First-principles data

Sn2GaNb5 (space group I4/mcm, no. 140)
functional: r2SCAN, with independent particles
extinction coefficient k of the film at 193 nm: 2.07
film n at 193 nm: 2.08
thickness needed to block 193 nm light to OD 3: 51 nm

ZrNF (zirconium nitride fluoride) (space group P21/c, no. 14)
functional: r2SCAN with the gap of HSE06, with independent particles
extinction coefficient k of the film at 193 nm: 0.82
film n at 193 nm: 2.47

Pb2NaIO6 (space group Pa-3, no. 205)
functional: r2SCAN with the gap of HSE06, with independent particles
extinction coefficient k of the film at 193 nm: 0.96
film n at 193 nm: 2.69

Th4Ga3Pd11La2O10 (space group P4mm, no. 99)
functional: r2SCAN, with independent particles
extinction coefficient k of the film at 193 nm: 1.16
film n at 193 nm: 2.15

Sc4NiN4 (space group I4/mmm, no. 139)
functional: r2SCAN, with independent particles
extinction coefficient k of the film at 193 nm: 1.48
film n at 193 nm: 2.21

ilmenite-type ZnTiO3 (space group R-3)
functional: r2SCAN with the gap of HSE06, with independent particles
extinction coefficient k of the film at 193 nm: 1.26
film n at 193 nm: 2.16

BaGeN2 (space group Cmce, no. 64)
functional: r2SCAN with the gap of HSE06, with independent particles
extinction coefficient k of the film at 193 nm: 1.34
film n at 193 nm: 2.54

In4GaN5 (space group Pna21)
functional: r2SCAN+rVV10 with the gap of HSE06, with independent particles
extinction coefficient k of the film at 193 nm: 1.22
film n at 193 nm: 2.27